Computed values

compound & symmetry & system & method & remark & result \\
\hline
PdAg3 intermetallic & #139 & - & HSE06 hybrid DFT & doubtful & ⟨v_F⟩ 12.78 10⁵ m/s \\
YNiRh intermetallic & #187 & keeping the YNiCu lattice & r2SCAN meta-GGA & - & ⟨v_F⟩ 1.918 10⁵ m/s; largest local magnetic moment (spin contribution) 0.000 Bohr magnetons \\
TaNbMo2 intermetallic & #225 & - & HSE06 hybrid DFT & - & ⟨v_F⟩ 7.912 10⁵ m/s \\
WTi & Fd-3m & - & r²SCAN+SOC & doubtful & ⟨v_F⟩ 4.070 10⁵ m/s \\
Mg2AuIn intermetallic & #225 & - & DFT (PBEsol) & doubtful & ⟨v_F⟩ 13.45 10⁵ m/s \\
In & #139 & - & r2SCAN meta-GGA & - & ⟨v_F⟩ 16.07 10⁵ m/s \\
Sc2TeS & #160 & +1% equibiaxial strain in (11-20) & BEEF-vdW & - & ⟨v_F⟩ 2.602 10⁵ m/s; E_strained − E_unstrained 2.000 meV/atom; average of the two in-plane principal stresses (tension taken as positive) 1.549 GPa \\
RuCuAl2 intermetallic & #160 & keeping the AgCuAl2 lattice & HISS & doubtful & ⟨v_F⟩ 8.218 10⁵ m/s \\
Ba2ZnAu intermetallic & #156 & - & DFT-LDA & doubtful & ⟨v_F⟩ 2.378 10⁵ m/s \\
AgAu intermetallic & #129 & - & HSE06 hybrid DFT & doubtful & ⟨v_F⟩ 12.85 10⁵ m/s \\
Mo2SiGe & #38 & - & LAK & doubtful & ⟨v_F⟩ 3.271 10⁵ m/s \\
SrLa intermetallic & #129 & - & mBEEF & doubtful & ⟨v_F⟩ 1.836 10⁵ m/s \\
AgPdAl2 intermetallic & #225 & - & DFT (PBEsol) & doubtful & ⟨v_F⟩ 12.62 10⁵ m/s \\
RuIr3 intermetallic & #47 & - & DFT-LDA & doubtful & ⟨v_F⟩ 5.732 10⁵ m/s \\
TiNbAl2 intermetallic & #225 & - & DFT (PBEsol) & - & ⟨v_F⟩ 3.297 10⁵ m/s \\
MgZr2Ti intermetallic & #123 & - & DFT (PBEsol) & doubtful & ⟨v_F⟩ 2.798 10⁵ m/s \\
PdNiAuIn intermetallic & #47 & -1% equibiaxial strain in (001) & HSE06 hybrid DFT & doubtful & ⟨v_F⟩ 6.831 10⁵ m/s \\
RuCu3 intermetallic & #65 & - & HSE06 hybrid DFT & doubtful & ⟨v_F⟩ 8.778 10⁵ m/s \\
BaPtCuZn intermetallic & #160 & - & HSE06 hybrid DFT & doubtful & ⟨v_F⟩ 5.689 10⁵ m/s \\
Ba3Y intermetallic & #25 & - & r2SCAN meta-GGA & doubtful & ⟨v_F⟩ 2.064 10⁵ m/s \\
Ni2GeSb & #187 & - & DFT (PBEsol) & - & ⟨v_F⟩ 6.299 10⁵ m/s; Drude ħω_p (rms average over x, y and z) 6.441 eV; ab-plane unscreened plasma frequency 6.819 eV; ω_p ∥ c 5.610 eV; direction-averaged ρλ 8.647 10⁻¹⁶ Ω m²; in-plane ρλ product 7.637 10⁻¹⁶ Ω m² \\
MoNbAl2 intermetallic & #123 & keeping the TiNbAl2 lattice & r2SCAN meta-GGA & doubtful & ⟨v_F⟩ 5.143 10⁵ m/s \\
tin telluride SnTe & #131 & keeping the PtTe lattice & rev-vdW-DF2 & - & ⟨v_F⟩ 7.239 10⁵ m/s \\
CsCl-type MnPd & - & +5.4% [110]/[001] shear strain & DFT (PBEsol) & not the ground state; doubtful & ⟨v_F⟩ 4.910 10⁵ m/s \\
Ca2CuIn intermetallic & #123 & - & rev-vdW-DF2 & doubtful & ⟨v_F⟩ 4.635 10⁵ m/s \\
ScLa2Y intermetallic & #119 & - & HISS & - & ⟨v_F⟩ 2.594 10⁵ m/s \\
BaY intermetallic & #194 & - & MS-B86bl & doubtful & ⟨v_F⟩ 2.167 10⁵ m/s \\
Ti2Rh & I4/mmm & -2.4% biaxial strain in the (001) plane & HSE06 hybrid DFT & - & ⟨v_F⟩ 5.750 10⁵ m/s; E_strained − E_unstrained 18.01 meV/atom; average of the two in-plane principal stresses (tension taken as positive) -8.006 GPa \\
Mn3Ru & Pm-3m & - & LAK & doubtful & ⟨v_F⟩ 3.363 10⁵ m/s \\
CaZn2In intermetallic & #225 & - & HSE06 hybrid DFT & doubtful & ⟨v_F⟩ 10.13 10⁵ m/s \\
Mg2AuRh intermetallic & #123 & - & DFT-LDA & doubtful & ⟨v_F⟩ 6.244 10⁵ m/s \\
Sc2CuGa intermetallic & #123 & - & HSE06 hybrid DFT & doubtful & ⟨v_F⟩ 4.349 10⁵ m/s \\